Computed values

Task: estimate the HSE06+D3(BJ) result for a neutral S-on-Sn antisite (S_{Sn}) in PdSnS4 (C2/m) (36 atoms/cell).
Answer: calculated largest gap near EF 1.123 eV and calculated HOMO-LUMO gap 1.123 eV

Task: estimate the vdW-DF-cx result for Cr substituting for Mn in MnRu2Sb (Fm-3m) (1 in 8).
Answer: density of states within about 0.4 eV of the Fermi energy 0.545 states/eV per atom, DOS spin polarization near EF 88.99 %, cell spin magnetic moment 31.08 Bohr magnetons and maximum atom-resolved spin moment 3.459 Bohr magnetons

Q: What does r²SCAN give for the (10-10) facet of Sc4RuCu2Ga (R-3m) (film 6.6 angstroms in thickness)?
A: The density of states within about 0.2 eV of the Fermi energy is 0.705 states/eV per atom.

Task: estimate the MACE-MPA-0 (machine-learned potential) result for a neutral Zr-on-Pd antisite (Zr_{Pd}) (site 5 of 5) in ZrPd14Au (P4/mmm) (pure-element reservoirs, 32-atom supercell).
Answer: defect formation energy -2.9 eV

Task: estimate the r²SCAN result for a neutral Sn-site vacancy (V_{Sn}) (next to 2 Ag, 1 Au and 3 Pd) in Pd2AuAgSn4 (P2/m) (pure-element reservoirs, 32-atom supercell).
Answer: defect formation energy 1.6 eV

Q: What does HSE give for the (0 0 1) facet of LaRuSn (C2/m) (film 19.9 angstroms in thickness)?
A: The vacuum work function is 2.8 eV.

Q: What does HSE give for As on the In site (As_{In}) in monoclinic In2Ge2O7 (1/6 substitution)?
A: The a-axis lattice constant is 6.696 Å, the b lattice parameter is 8.870 Å, the unit-cell edge length c is 4.892 Å, the average distance from the impurity site to the 6 nearest atoms is 2.181 Å and the per-atom volume change ΔV/V0 is -0.321 %.

Task: estimate the MACE-MPA-0 (machine-learned potential) result for TiSiO4 (P63mc).
Answer: formation energy from the elements -3.0 eV/atom

Q: What does r²SCAN give for a neutral Ga-on-Rh antisite in YRhGa (Pnma) (24-atom cell)?
A: The density of states within about 0.4 eV of the Fermi energy is 0.505 states/eV per atom.

Q: What does GGA-PBEsol give for As on the Se site (As_{Se}) (site 1 of 3) in Hg4Zn2Se3Te3 (Pm) (1/6 substitution)?
A: The ΔE_sub is 1.1 eV.

Task: estimate the GGA-PBEsol result for the (010) surface of Ru3Co2Cu (Amm2) (5.2 Å film).
Answer: density of states within about 0.2 eV of the Fermi energy 1.332 states/eV per atom, DOS spin polarization near EF -3.05 % and maximum atom-resolved spin moment 1.639 Bohr magnetons

Q: What does r²SCAN give for a neutral Al-on-W antisite (Al_{W}) in WFe4Al (F-43m) (pure-element reservoirs, 24-atom supercell)?
A: The defect formation energy is -0.7 eV.

Q: What does DFT-LDA give for Sn substituting for Ga in LiAgGa2S4 (I-42m) (1 in 8) (remark: doubtful)?
A: The cell spin magnetic moment is 0.095 Bohr magnetons and the maximum atom-resolved spin moment is 0.022 Bohr magnetons.

Task: estimate the PET-OMAD-S (machine-learned potential) result for Sr2CaAg3 (P-3m1) (remark: without LO-TO splitting).
Answer: maximum zone-center phonon frequency (no LO-TO splitting) 161 1/cm

Q: What does r²SCAN give for P on the Se site (P_{Se}) (site 1 of 2) in Cu3Ga3Se2Te4 (Cc) (1/4 substitution)?
A: The a-axis lattice constant is 20.30 Å, the b lattice parameter is 8.278 Å, the unit-cell edge length c is 7.160 Å, the average distance from the impurity site to the 4 nearest atoms is 2.287 Å and the per-atom volume change ΔV/V0 is -1.378 %.

Task: estimate the HSE result for Mg on the Ni site (Mg_{Ni}) in PdNi2Se2 (C2/m) (1/16 substitution) (remark: doubtful: it includes the strain energy of another functional's geometry).
Answer: ΔE_sub -1.3 eV

Q: What does optB88-vdW give for Ag substituting for Ni (site 4 of 5) in PtNi7Ge8 (Cm) (1 in 14)?
A: The density of states within about 0.4 eV of the Fermi energy is 0.345 states/eV per atom.

Task: estimate the SG4 result for the (100) surface of Ca3Cu2Al7 (C2/m) (9.0 Å film).
Answer: density of states within about 0.2 eV of the Fermi energy 0.473 states/eV per atom

Q: What does r²SCAN+SOC give for the (10-10) facet of Hf6AlAs2 (P-62m) (film 12.5 angstroms in thickness)?
A: The vacuum work function is 3.7 eV.

Task: estimate the MACE-MPA-0 (machine-learned potential) result for Ag3AuCd2O8 (P-1).
Answer: formation energy from the elements -0.5 eV/atom

Task: estimate the r²SCAN+D4 result for Te on the S site (Te_{S}) (site 3 of 3) in hexagonal Ga2S3 (1/18 substitution).
Answer: ΔE_sub 1.2 eV

Task: estimate the r²SCAN result for Ge on the Al site (Ge_{Al}) (site 5 of 5) in Ag3Al5 (P4mm) (1/20 substitution).
Answer: density of states within about 0.4 eV of the Fermi energy 0.318 states/eV per atom

Q: What does SevenNet-0 (machine-learned potential) give for Ga on the Si site (Ga_{Si}) in monoclinic Cu2SiS3 (Cc) (1/6 substitution)?
A: The ΔE_sub is -0.3 eV.

Q: What does HSE06+D3(BJ) give for Cl on the S site (Cl_{S}) (next to 1 Nb and 2 Ta) in TaNb2WS8 (Pmm2) (1/16 substitution) (remark: doubtful: it includes the strain energy of another functional's geometry)?
A: The ΔE_sub is -0.7 eV.

Task: estimate the rVV10 result for a neutral vanadium-site vacancy (v_{V}) (next to 2 S and 4 Se) in MoVS3Se (Pmm2) (pure-element reservoirs, 24-atom supercell).
Answer: defect formation energy 4.3 eV

Task: estimate the r²SCAN result for Au substituting for Ni (site 3 of 4) in CoPdNi (P3m1) (25% Au).
Answer: density of states within about 0.4 eV of the Fermi energy 0.955 states/eV per atom, DOS spin polarization near EF -62.42 %, cell spin magnetic moment 10.95 Bohr magnetons and maximum atom-resolved spin moment 2.072 Bohr magnetons

Q: What does GGA-PBEsol give for the (0 1 0) facet of CrGa2Sb2 (Ibam) (film 17.5 angstroms in thickness)?
A: The calculated energy gap is 0.0 eV.

Q: What does r²SCAN+SOC give for In substituting for V (6-fold site) in V3B2 (P4/mbm) (1 in 18)?
A: The density of states within about 0.4 eV of the Fermi energy is 0.415 states/eV per atom.

Q: What does HSE give for the (0 0 1) facet of MgAg8Sn2 (C2/m) (film 12.7 angstroms in thickness)?
A: The density of states within about 0.2 eV of the Fermi energy is 0.293 states/eV per atom.

Task: estimate the DFT-LDA result for a two-dimensional crystal of Co3NiO8 (R-3m) (2 ML).
Answer: net spin moment 0.2 Bohr magnetons per atom

Task: estimate the optB88-vdW result for the (1 0 0) facet of SrMg4Ga2 (Cmmm) (film 11.3 angstroms in thickness).
Answer: density of states within about 0.2 eV of the Fermi energy 0.528 states/eV per atom

Q: What does PBEsol+DMFT give for a neutral Se self-interstitial (Se_{i}) in Mn4CrSe8 (R-3m) (26 atoms/cell)?
A: The highest long-lived on-site d-electron moment in the paramagnetic (PM) phase is 4.094 Bohr magnetons and the instantaneous d-shell moment (maximum over sites) is 4.183 Bohr magnetons.